Computed values

Task: estimate the N12 result for In4N3P (space group Cm) (+2.4% biaxial strain in the (001) plane, other dimensions held).
Answer: elastic strain energy 13.96 meV atom⁻¹ and average in-plane normal stress (+ tensile, − compressive) 5.269 GPa

Q: What does MACE-MPA-0 (machine-learned potential) give for Zr4NiGaN2 (space group P-6m2) (+0.75% (0001) biaxial strain)?
A: The elastic strain energy is 1.294 meV atom⁻¹ and the average in-plane normal stress (+ tensile, − compressive) is 1.774 GPa.

Q: What does DFT-PBEsol give for BaPbSn2O6 (space group Amm2) (-0.5% (001) biaxial strain)?
A: The elastic strain energy is 0.614 meV atom⁻¹ and the average in-plane normal stress (+ tensile, − compressive) is -1.272 GPa.

Q: What does MACE-MPA-0 (machine-learned potential) give for Co2ZrSi2 (space group I4/mmm) (+3% (100) biaxial strain)?
A: The elastic strain energy is 25.39 meV atom⁻¹ and the average in-plane normal stress (+ tensile, − compressive) is 9.217 GPa.

Q: What does PET-MAD-S 1.6 (machine-learned potential) give for Pb3Te2Br2 (space group C2/m) (+0.75% biaxial strain in the (001) plane)?
A: The elastic strain energy is 0.598 meV atom⁻¹ and the average in-plane normal stress (+ tensile, − compressive) is 0.322 GPa.

Q: What does PET-OMat-S (machine-learned potential) give for ZrAl3-type Pd3In (+0.5% (001) biaxial strain)?
A: The elastic strain energy is 0.249 meV atom⁻¹ and the average in-plane normal stress (+ tensile, − compressive) is 0.535 GPa.

Task: estimate the DFT-r2SCAN result for Zr4In2AlGa (space group Cmmm) (-1% biaxial strain in the (001) plane).
Answer: elastic strain energy 2.943 meV atom⁻¹ and average in-plane normal stress (+ tensile, − compressive) -2.208 GPa

Q: What does PET-OMat-S (machine-learned potential) give for Mn2Rh3Sb (space group P-3m1) (-1.5% (0001) biaxial strain)?
A: The elastic strain energy is 6.670 meV atom⁻¹ and the average in-plane normal stress (+ tensile, − compressive) is -4.765 GPa.